DFT results

CuBeF5 (C2/c, #15) was studied in r2SCAN, where its shortest Be–F distance equals 1.55 Å and its shortest Cu–F distance equals 1.88 Å.